[r²SCAN] Pd8GaBi2 in C2/m, No. 12: unscreened intraband plasma energy = 4.22 eV, smallest principal value of unscreened ħω_p = 4.00 eV, plasmonic quality factor −ε1/ε2 at 633 nm = 0.39, opaque-surface solar absorptance α_sol = 36 %, T_vis of a 10 nm film = 26 %, spectral extent of optical hyperbolicity = 0.00 eV
[r²SCAN] Ca2RhPdN in P4/mmm: perceptual lightness L* = 82, a* = 1, CIELAB b* = 8, metric chroma C*ab = 8
[r2SCAN+rVV10] NaHgSb in P6_3mc, No. 186: N(EF) = 0.038 per eV per atom
[r²SCAN] HfTiInAl in P4mm: density of states at the Fermi energy including spin-orbit interaction = 0.71 per eV per atom
[r2SCAN+U shifted to the HSE06 gap] Li2Ni(CO3)2 in P2_1/c, No. 14: refractive index in the long-wavelength limit = 1.64, electronic part of the relative permittivity (εel) = 2.70, 589 nm refractive index = 1.66, zero-frequency electronic birefringence Δn(0) = 0.189, refractive-index anisotropy at 589 nm = 0.200, Abbe value = 53
[r²SCAN] NaZnGaF6 in P-31c: Zn 3d orbital occupancy per atom = 10, mean energy of the filled zinc 3d states measured from the valence band edge = -2.46 eV, Ga 4s orbital occupancy per atom = 0.4, mean energy of the filled gallium 4s states measured from the valence band edge = -5.36 eV, Ga 4p orbital occupancy per atom = 0.5, mean energy of the filled gallium 4p states measured from the valence band edge = -3.51 eV
[r²SCAN] ZnIn2Ga3 in Cm, No. 8: calculated band gap = 0.00 eV
[r2SCAN+U] Fr2AgNiF6 in I4/mmm, No. 139: conduction-band effective mass = 1.30 m_e